First-principles data

Cl<sub>4</sub>CsCuHg [P2<sub>1</sub>/m, no. 11]
functional: r2SCAN+rVV10
EFG tensor eigenvalue V<sub>zz</sub> for Cs: 2.26 ×10²¹ V/m²

AuCa<sub>4</sub>Ni [C2/c, no. 15]
functional: r2SCAN
EFG tensor eigenvalue V<sub>zz</sub> for Au: 7.03 ×10²¹ V/m²
Au-site field-gradient asymmetry parameter: 0.29

AuSn3P [P21/m]
functional: r2SCAN+rVV10
EFG tensor eigenvalue V<sub>zz</sub> for Au: -15.5 ×10²¹ V/m²
Au-site field-gradient asymmetry parameter: 0.29
abs(C<sub>Q</sub>) for Au: 205 MHz
highest nuclear quadrupole resonance frequency of gold: 104 MHz

PtSrZn<sub>6</sub> [P4/mmm, no. 123]
functional: r2SCAN
EFG tensor eigenvalue V<sub>zz</sub> for Pt: 4.46 ×10²¹ V/m²
Pt-site field-gradient asymmetry parameter: 0.00

K4CoIr3S8 [R-3m]
functional: r2SCAN
EFG tensor eigenvalue V<sub>zz</sub> for Ir: 9.78 ×10²¹ V/m²
Ir-site field-gradient asymmetry parameter: 0.74

PtY<sub>3</sub>Zn<sub>3</sub> [Imm2, no. 44]
functional: r2SCAN
EFG tensor eigenvalue V<sub>zz</sub> for Pt: 34.9 ×10²¹ V/m²
Pt-site field-gradient asymmetry parameter: 0.03

AuLa<sub>6</sub>Zn<sub>5</sub> [Immm, no. 71]
functional: r2SCAN
EFG tensor eigenvalue V<sub>zz</sub> for Au: 4.46 ×10²¹ V/m²
Au-site field-gradient asymmetry parameter: 0.70
abs(C<sub>Q</sub>) for Au: 59.0 MHz
highest nuclear quadrupole resonance frequency of gold: 31.8 MHz

NaHg2InS4 [I-42m]
functional: r2SCAN+rVV10
EFG tensor eigenvalue V<sub>zz</sub> for Hg: 7.11 ×10²¹ V/m²
Hg-site field-gradient asymmetry parameter: 0.00

PtSi<sub>3</sub>V<sub>12</sub> [Pmmm, no. 47]
functional: r2SCAN
EFG tensor eigenvalue V<sub>zz</sub> for Pt: -7.35 ×10²¹ V/m²
Pt-site field-gradient asymmetry parameter: 0.21

Ga<sub>9</sub>Ir<sub>2</sub> [P2<sub>1</sub>/c, no. 14]
functional: r2SCAN
EFG tensor eigenvalue V<sub>zz</sub> for Ir: 4.42 ×10²¹ V/m²
Ir-site field-gradient asymmetry parameter: 0.79
abs(C<sub>Q</sub>) for Ir: 87.2 MHz
highest nuclear quadrupole resonance frequency of iridium: 47.9 MHz

MnNi2Au [P4/mmm]
functional: r2SCAN
EFG tensor eigenvalue V<sub>zz</sub> for Mn: 0.34 ×10²¹ V/m²
abs(C<sub>Q</sub>) for Mn: 2.69 MHz
highest nuclear quadrupole resonance frequency of manganese: 0.806 MHz

Pt<sub>2</sub>Zn<sub>3</sub> [Fdd2, no. 43]
functional: r2SCAN
EFG tensor eigenvalue V<sub>zz</sub> for Pt: -13.9 ×10²¹ V/m²
Pt-site field-gradient asymmetry parameter: 0.24

BiNaS<sub>4</sub>Sn<sub>2</sub> [Fmm2, no. 42]
functional: r2SCAN
EFG tensor eigenvalue V<sub>zz</sub> for Na: 0.53 ×10²¹ V/m²
Na-site field-gradient asymmetry parameter: 0.10
abs(C<sub>Q</sub>) for Na: 1.34 MHz
highest nuclear quadrupole resonance frequency of sodium: 0.669 MHz
EFG tensor eigenvalue V<sub>zz</sub> for Bi: 15.4 ×10²¹ V/m²
Bi-site field-gradient asymmetry parameter: 0.78

AuLaSi<sub>2</sub> [Cmcm, no. 63]
functional: r2SCAN
EFG tensor eigenvalue V<sub>zz</sub> for Au: -3.02 ×10²¹ V/m²
Au-site field-gradient asymmetry parameter: 0.52

Au<sub>2</sub>SbSi [R-3m, no. 166]
functional: r2SCAN
EFG tensor eigenvalue V<sub>zz</sub> for Au: 0.52 ×10²¹ V/m²
Au-site field-gradient asymmetry parameter: 0.00
abs(C<sub>Q</sub>) for Au: 6.83 MHz
highest nuclear quadrupole resonance frequency of gold: 3.41 MHz

As<sub>4</sub>Au<sub>2</sub>Sr<sub>3</sub> [C2/m, no. 12]
functional: r2SCAN+rVV10
EFG tensor eigenvalue V<sub>zz</sub> for Au: 40.5 ×10²¹ V/m²
Au-site field-gradient asymmetry parameter: 0.51
abs(C<sub>Q</sub>) for Au: 535 MHz
highest nuclear quadrupole resonance frequency of gold: 279 MHz

Pt<sub>2</sub>RhSi<sub>2</sub>Y [P-3m1, no. 164]
functional: r2SCAN
EFG tensor eigenvalue V<sub>zz</sub> for Rh: -0.55 ×10²¹ V/m²
EFG tensor eigenvalue V<sub>zz</sub> for Pt: 2.85 ×10²¹ V/m²
Pt-site field-gradient asymmetry parameter: 0.00

CoPd<sub>3</sub>Pt<sub>4</sub> [I4/mmm, no. 139]
functional: r2SCAN
EFG tensor eigenvalue V<sub>zz</sub> for Co: -4.32 ×10²¹ V/m²
abs(C<sub>Q</sub>) for Co: 43.9 MHz
highest nuclear quadrupole resonance frequency of cobalt: 9.41 MHz
EFG tensor eigenvalue V<sub>zz</sub> for Pt: -1.52 ×10²¹ V/m²
Pt-site field-gradient asymmetry parameter: 0.45

C<sub>15</sub>H<sub>17</sub>AuBrN<sub>5</sub> [P-1, no. 2]
functional: r2SCAN+rVV10
EFG tensor eigenvalue V<sub>zz</sub> for Au: -102 ×10²¹ V/m²
Au-site field-gradient asymmetry parameter: 0.06
abs(C<sub>Q</sub>) for Au: 1346 MHz
highest nuclear quadrupole resonance frequency of gold: 674 MHz

Co<sub>3</sub>Ir<sub>4</sub>Ru [P4/mmm, no. 123]
functional: r2SCAN
EFG tensor eigenvalue V<sub>zz</sub> for Ru: -1.41 ×10²¹ V/m²
abs(C<sub>Q</sub>) for Ru: 15.7 MHz
highest nuclear quadrupole resonance frequency of ruthenium: 4.70 MHz

PtZn<sub>3</sub> [Pmmn, no. 59]
functional: r2SCAN
EFG tensor eigenvalue V<sub>zz</sub> for Pt: 5.32 ×10²¹ V/m²
Pt-site field-gradient asymmetry parameter: 0.77

AuSbSn<sub>2</sub> [R3m, no. 160]
functional: r2SCAN+rVV10
EFG tensor eigenvalue V<sub>zz</sub> for Au: 2.90 ×10²¹ V/m²
Au-site field-gradient asymmetry parameter: 0.00
abs(C<sub>Q</sub>) for Au: 38.4 MHz
highest nuclear quadrupole resonance frequency of gold: 19.2 MHz

Cu<sub>5</sub>IrY<sub>6</sub> [Cmmm, no. 65]
functional: r2SCAN
EFG tensor eigenvalue V<sub>zz</sub> for Ir: -2.35 ×10²¹ V/m²
Ir-site field-gradient asymmetry parameter: 0.27
abs(C<sub>Q</sub>) for Ir: 46.4 MHz
highest nuclear quadrupole resonance frequency of iridium: 23.4 MHz

BiCa<sub>4</sub>Ir [C2/c, no. 15]
functional: r2SCAN
EFG tensor eigenvalue V<sub>zz</sub> for Ir: -30.7 ×10²¹ V/m²
Ir-site field-gradient asymmetry parameter: 0.32
abs(C<sub>Q</sub>) for Ir: 606 MHz
highest nuclear quadrupole resonance frequency of iridium: 308 MHz
EFG tensor eigenvalue V<sub>zz</sub> for Bi: 24.2 ×10²¹ V/m²
Bi-site field-gradient asymmetry parameter: 0.07